According to optB88-vdW, a neutral Te-on-Re antisite defect (TeRe) in HfRe3S4Te4 (No. 160) (24-atom supercell, elemental reference states) (remark: doubtful: it includes the strain energy of another functional's geometry) has a formation energy of 3.5 eV.

According to HSE06 hybrid DFT, a neutral O vacancy (3-fold site) in MgPd3O6 (Cmmm) (40-atom cell, from the pure elements) (remark: doubtful: it includes the strain energy of another functional's geometry) has a formation energy of 2.0 eV.

At the r2SCAN meta-GGA level, a neutral missing Ni atom (VNi) in TiCo2Ni (No. 123) (32-atom supercell, elemental reference states) (remark: doubtful) shows a formation energy of 2.1 eV.

At the MACE-MPA-0 (machine-learned potential) level, a neutral native S interstitial (S_i) in ScPd5S (No. 123) (28-atom supercell, elemental reference states) shows a formation energy of 1.2 eV.

At the MACE-MPA-0 (machine-learned potential) level, a neutral Cl vacancy (next to 1 Mg and 2 Mn) in MgMn2Cl6 (C2/m) (36-atom cell, from the pure elements) (remark: not the ground state; doubtful: it includes the strain energy of another functional's geometry) shows a formation energy of 2.7 eV.

According to DFT (PBEsol), a neutral native Ca interstitial (Ca_i) in CaIn2SnO6 (No. 146) (30-atom supercell, elemental reference states) has a formation energy of 0.1 eV.

At the r2SCAN meta-GGA level, a neutral N vacancy (site 1 of 3) in Nb5WC3N3 (P3m1) (48-atom cell, from the pure elements) shows a formation energy of 3.8 eV.

According to PET-MAD-S 1.6 (machine-learned potential), a neutral N vacancy in Zr5Si3N (P-31m) (54-atom cell, from the pure elements) has a formation energy of 3.4 eV.

According to r2SCAN meta-GGA, neutral Li at an interstitial site (Li_i) in In3Al2NP4 (No. 8) (30-atom supercell, elemental reference states) has a formation energy of 0.0 eV.

At the r2SCAN meta-GGA level, a neutral Ge vacancy in La6SiGe2Se3 (C2/m) (36-atom cell, from the pure elements) shows a formation energy of 2.0 eV.

At the AM05 level, neutral Cu at an interstitial site (Cu_i) in Ge3Si (No. 63) (supercell size: 32 atoms, chemical potential limit: Ge-rich) (remark: doubtful: it includes the strain energy of another functional's geometry) shows a formation energy of 1.5 eV.

According to BLYP, a neutral Cu-on-Hf antisite (8-fold site) in Hf5Cu3 (P4/mmm) (32-atom cell, Hf-rich) (remark: doubtful: it includes the strain energy of another functional's geometry) has a formation energy of 0.6 eV.